Simulation summary

When ScHf3P4 [P2/c] is calculated with DFT-r2SCAN, the states at the Fermi level per eV per atom of its element (Sc 3d) is 0.42, the states at the Fermi level per eV per atom of its element (Hf 5d) is 0.57 and the states at the Fermi level per eV per atom of its element (P 3p) is 0.10.